CNH* → CN* + H* on Ni/Si-terminated NiSi(111)
functional: rev-vdW-DF2
d(N–H) at the transition state for the bond being cleaved: 1.47 Å
abs(ν$_{imag}$) at the TS, rigid slab: 1149 cm-1
q$_{Bader}$(ads) at the TS: -1.65 e
ZPVE correction to the forward barrier height: -0.17 eV

the reaction Mo((CH3)3CN)2(N(CH3)2)2(NH)* → Mo((CH3)3CN)2(HN(CH3)2)(N(CH3)2)N* on Mo/N-terminated β-Mo2N(001)
functional: rev-vdW-DF2
remark: further bonds break past the saddle
d(N–H) at the transition state for the bond being cleaved: 1.14 Å
forming N-H bond distance at the TS: 1.48 Å
abs(ν$_{imag}$) at the TS, rigid slab: 686 cm-1
q$_{Bader}$(ads) at the TS: -1.83 e
ZPVE correction to the forward barrier height: -0.18 eV